Simulation summary

The band of the O-H stretch of OH bonded to Si (one mode per cell) at the reacting site after the step O-HfI3* + H2S → O-HfI2(SH)* + HI (earlier: HfI4 binds at O-H and loses I as HI) on OH-terminated α-cristobalite SiO2(101) with 4.9 single Si-OH groups per nm² (A_cell = 1.6 nm²) was studied in PBEsol (remark: the product may have lower forms), where its average bond length for the stretching mode equals 0.977 Å.